a-In-Zn-O (cation ratio In:Zn = 1:1), Zn atom (bonded to 4 O and 1 H; to 4 O without the defect; 1.91 Å from the defect) at an O vacancy holding two H (charge 0; as two H on metals; the missing O was bonded to 2 In and 1 Zn; nearest metals Zn at 1.9 Å, In at 2.0 Å, In at 2.1 Å, In at 3.1 Å and In at 3.4 Å)
functional: HSE06 on r2SCAN geometries
remark: such values missed their lab check; a learned potential made the glass; includes a lasting rearrangement of the glass
zinc-67 quadrupolar coupling C_Q: -14.7 MHz

the reaction SiHF2* → SiHF* + F* on Si-terminated tetragonal MoSi2(112)
functional: harmonic transition-state theory on optB88-vdW//rev-vdW-DF2
remark: the same calculation in rev-vdW-DF2 missed its lab check on barriers; the saddle is mainly another motion than the bond's breaking
base-10 logarithm of the forward reaction rate constant in s⁻¹ at 200 °C: 7.1
base-10 logarithm of the forward reaction rate constant in s⁻¹ at 300 °C: 8.0
base-10 logarithm of the forward reaction rate constant in s⁻¹ at 400 °C: 8.6
log10 of the backward rate constant in site⁻¹ s⁻¹ at 300 °C and unit coverages: 7.2

quartz (SiO₂) (space group P3₂21), C–Cu defect pair (C_Si–Cuᵢ), charge 0, spin 1/2, about C2 symmetry, nucleus: O with 1 Si at 1.58 Å and 1 Cu at 1.78 Å, 1.78 Å from the atom with the most spin, mean of 2 alike
functional: HSE
isotropic hyperfine parameter a for ¹⁷O: -31.6 MHz
¹⁷O anisotropic hfi parameter (A∥ − a)/2: -13.0 MHz
nuclear quadrupole coupling constant of ¹⁷O: -3.71 MHz
η_EFG: 0.61
local spin population from Voronoi analysis: 0.071 electrons
atomic s spin population ρ_s (PAW sphere): 0.004 electrons

Heusler SnCuRh₂, r2SCAN lattice parameters and atomic positions
functional: LAK + Boltzmann transport with a constant mean free path
remark: not checked against measurements
transverse orbital magnetoresistance Δρ/ρ at Bλ = 100 T nm (averaged over three axes): 0.40 %
transverse orbital magnetoresistance Δρ/ρ at Bλ = 1000 T nm (averaged over three axes): 15 %
longitudinal orbital MR ratio [ρ(B) − ρ(0)]/ρ(0) at Bℓ = 100 T nm, three-axis mean: 0.072 %
longitudinal orbital MR ratio [ρ(B) − ρ(0)]/ρ(0) at Bℓ = 1000 T nm, three-axis mean: 1.8 %

subsurface interstitial C under the Rh(111) surface, 1.8 C atoms/nm², most stable site up to 2.15 Å deep
functional: r2SCAN+rVV10 on rescaled rev-vdW-DF2 geometries
remark: the same calculation in rev-vdW-DF2 missed its lab check on pure metals; the slab may have a lower magnetic state
C absorption energy relative to CH₄(g) − 2 H₂(g) (negative if exothermic): 1.82 eV
relative energy vs. surface C: 0.34 eV

Si, Ar interstitial defect (Arᵢ), neutral charge state
functional: GGA-PBEsol
Ar–Si distance to the 4 nearest Si neighbors: 2.53 Å
Ar–Si stretching force constant for the 4 nearest Si neighbors: 4.4 eV/Å²
5th to 10th shortest Ar–Si interatomic distance: 2.80 Å
bond-stretching force constant k between Ar and its 5th through 10th closest Si atoms: 2.8 eV/Å²

monoclinic HfO₂, Ta interstitial defect (Taᵢ), total spin moment of 0 μB in the +1 charge state and 1 μB in the 0 charge state
functional: HISS
remark: a lower electronic state was found; the host also self-traps holes; such values missed their lab check
emission FWHM at 0 K for hole capture in charge state 0: 0.38 eV

Rb + W system (two neutral atoms in free space), for the lowest state found, signed by the polarity of the tungsten end
functional: scalar-relativistic r2SCAN
dipole at 2.4 Å internuclear separation: -6.60 D
dipole at 2.6 Å internuclear separation: -6.98 D
dipole at 2.8 Å internuclear separation: -7.34 D